DFT results

Formula	Space group	System	Method	Remark	Surface energy per unit area [J/m2]
beta-LaS2 (100)	-	4.0 Å thick film	r2SCAN+D3(BJ)-ATM	-	0.6
Sc3RhNi2	P4/mmm	(110) surface, 4.4 Å film	r2SCAN+rVV10	-	1.6
Sc3Hf2ZrN6	C2/m	(010) surface, 9.5 Å film	r2SCAN	-	3.2
tetragonal Pd3V2 (110)	I4/mmm	7.6 Å thick film	MACE-MPA-0 (machine-learned potential)	-	1.9
trigonal Ba6Pd2Zn (11-20)	P-31m	11.8 Å thick film	HSE06	doubtful: it includes the strain energy of another functional's geometry	0.4
hexagonal CSbTi2 (10-10)	P63/mmc	13.9 Å thick film	r2SCAN	-	2.2
In2Ga3AsSb4	R3m	(11-20) surface, 4.4 Å film	LDA	doubtful: it includes the strain energy of another functional's geometry	0.5
TiW2AgAl5	Fmm2	(010) surface, 20.2 Å film	PBEsol	-	1.8
orthorhombic AlPdPt2Ti3Zn2 (010)	Amm2	6.4 Å thick film	LDA	doubtful: it includes the strain energy of another functional's geometry	2.7
rhombohedral AuBa2BrO2 (11-20)	R-3m	8.6 Å thick film	r2SCAN	-	0.5
tetragonal InNi2Sc2 (100)	P4/mbm	3.5 Å thick film	LDA	doubtful: it includes the strain energy of another functional's geometry	1.7
tetragonal BiMnO4 (110)	I41/amd	10.2 Å thick film	SevenNet-0 (machine-learned potential)	-	0.3
Cs3Ag2Cl3Br2	I4/mmm	(100) surface, 10.2 Å film	PET-OMAD-S (machine-learned potential)	-	0.1
orthorhombic Al2NbNiRu2 (010)	Amm2	8.4 Å thick film	r2SCAN	-	2.1
RhNi4Al5	P4/mmm	(110) surface, 6.1 Å film	HSE06	doubtful: it includes the strain energy of another functional's geometry	1.8
tetragonal AgFPoRa (100)	P4/nmm	9.4 Å thick film	PBEsol	-	0.3
monoclinic Al5Co2Ir2Ni (110)	P2/m	7.9 Å thick film	r2SCAN	-	2.8
BaRh2Zn	R3m	(11-20) surface, 6.6 Å film	HISS+SOC	doubtful: it includes the strain energy of another functional's geometry	1.1
tetragonal C2La3Si2 (100)	I4/mmm	3.8 Å thick film	r2SCAN	-	1.0
YNbN2O	Pmc21	(010) surface, 6.2 Å film	PBEsol	-	0.7
monoclinic Nb2O7Sr2 (110)	C2/m	11.2 Å thick film	rMS-RPBEl	doubtful: it includes the strain energy of another functional's geometry	0.3
Pd5Au4Ag2	P-1	(010) surface, 14.5 Å film	EAM (force field)	-	1.4
trigonal Au2MgYZn2 (11-20)	P-3m1	6.7 Å thick film	HSEsol	doubtful: it includes the strain energy of another functional's geometry	1.3
Ti4IrAu	P4/mmm	(101) surface, 11.6 Å film	PET-MAD-S 1.6 (machine-learned potential)	-	2.3